Calculated properties

[WC] PdNiSn2 (P4/mmm): average DOS within approximately ±0.2 eV of the Fermi level = 0.519 states/eV per atom, ⟨v_F⟩ = 6.265 10⁵ m/s
[PBEsol+D3] HgMg3Se3Te (P3m1, trigonal), +1.2% (11-20) biaxial strain: mean atomic volume = 27.8 A^3/atom